Calculations on a La3Pt3P2(110) slab (Cmcm) (7.8 Å film) with r2SCAN+SOC yield a density of states within about 0.2 eV of the Fermi level of 0.590 states/eV per atom.
Calculations on a Sc2NiAl4Si2(101) slab (I4/mmm) (7.8 Å film) with vdW-DF3-opt2 yield a density of states within about 0.2 eV of the Fermi level of 0.529 states/eV per atom.
With DFT-PBEsol, we obtain for a Ba3TcO6(010) slab (C2/m) (6.0 Å film) (remark: doubtful: the average over energy may be far from the value at the Fermi level itself, and can even change the other way) a density of states within about 0.2 eV of the Fermi level of 0.538 states/eV per atom.
With HISS, we obtain for a (11-20) film of NiSnBi (about 8 Å thick (on the ordered crystal's own axes), with Sb for the outermost Sn) (remark: doubtful) a density of states within about 0.2 eV of the Fermi level of 0.307 states/eV per atom.
Calculations on the (110) surface of RuPd5GeSi2 (Amm2) (6.9 Å film) with rev-vdW-DF2 yield a density of states within about 0.2 eV of the Fermi level of 0.489 states/eV per atom.
With DFT (LDA), we obtain for the (001) surface of tetragonal YC2 (I4/mmm) (12.3 Å film) a density of states within about 0.2 eV of the Fermi level of 0.298 states/eV per atom.
Calculations on a MnAgZn(110) slab (P4/nmm) (7.9 Å film) with r2SCAN+rVV10 yield a density of states within about 0.2 eV of the Fermi level of 0.792 states/eV per atom.
Calculations on the (010) surface of Sc6IrCo5 (Cmmm) (13.1 Å film) with DFT-HSE06 yield a density of states within about 0.2 eV of the Fermi level of 0.315 states/eV per atom and a largest spin moment on one atom of 1.753 μB.
Calculations on V3Mo2Rh (P4/mmm) with HISS yield a density of states within about 0.2 eV of the Fermi level of 0.456 states/eV per atom.
With DFT-PBEsol, we obtain for the (101) surface of Ti2V2Ir (I4/mmm) (11.9 Å film) a density of states within about 0.2 eV of the Fermi level of 1.000 states/eV per atom.
With DFT-HSE06, we obtain for a MgSc5Pt4(110) slab (P4/mmm) (9.4 Å film) (remark: doubtful) a density of states within about 0.2 eV of the Fermi level of 0.474 states/eV per atom.
With DFT-PBEsol, we obtain for a CeCoSb2(100) slab (P4/nmm) (8.6 Å film) (remark: doubtful) a density of states within about 0.2 eV of the Fermi level of 1.273 states/eV per atom.